Computed values

With r²SCAN, we obtain for CaCu3Ge4O12 (space group Im-3, no. 204) a bulk modulus B of 235 GPa.
With GGA-PBEsol, we obtain for the copper gallium telluride Cu4GaTe5 (space group R3m, no. 160) a bulk modulus B of 61 GPa.
Calculations on the yttrium silver tin sulfide YAgSn2S4 (space group P2/m, no. 10) with r²SCAN yield a bulk modulus B of 67 GPa.
With MACE-MPA-0 (machine-learned potential), we obtain for intermetallic PdCu2Ag6 (space group Immm, no. 71) a bulk modulus B of 98 GPa.
With SevenNet-l3i5 (machine-learned potential), we obtain for HfTi4C2N3 (space group I4mm, no. 107) a bulk modulus B of 270 GPa.
With PET-OMAD-S (machine-learned potential), we obtain for the titanium indium bismuth arsenide Ti15In6BiAs2 (space group Fmmm, no. 69) a bulk modulus B of 110 GPa.
With HISS, we obtain for Y2AgSn (space group P4/mmm) a bulk modulus B of 68 GPa.
With rVV10, we obtain for the hafnium tin selenide HfSnSe4 (space group P-1, no. 2) (remark: doubtful: it relaxed to a cell whose proportions differ from the given one's by over 8%) a bulk modulus B of 34 GPa.
With GGA-PBEsol, we obtain for intermetallic Hf2Zn3 (space group Cmcm, no. 63) a bulk modulus B of 121 GPa.
Calculations on the ruthenium nickel silicide RuNiSi (space group Pnma, no. 62) with MACE-MPA-0 (machine-learned potential) yield a bulk modulus B of 237 GPa.
Calculations on the tantalum molybdenum carbide Ta5MoC5 (space group P1, no. 1) with PET-MAD-S 1.6 (machine-learned potential) yield a bulk modulus B of 206 GPa.
Calculations on ordered Cd0.8Hg0.2S0.4Se0.6 (space group R3m, no. 160) with PET-MAD-S 1.6+D3(BJ) (machine-learned potential) yield a bulk modulus B of 54 GPa.